First-principles data

Within DFT-r2SCAN, cubic ZrN (space group Fm$\bar{3}$m) (under (110)[1$\bar{1}$0] shear, all other stress components relaxed) (remark: past the first instability in r2SCAN) is found to have a distance between the Zr-N neighbours that the load stretches most (at 14% shear strain) of 2.496 Å, a distance between the Zr-N neighbours that the load stretches most (at 17.5% shear strain) of 2.560 Å, a distance between the Zr-N neighbours that the load stretches most (at 18.8% shear strain) of 2.585 Å, a distance between the Zr-N neighbours that the load stretches most (at 21% shear strain) of 2.627 Å and a distance between the Zr-N neighbours that the load stretches most (at 24.5% shear strain) of 2.696 Å.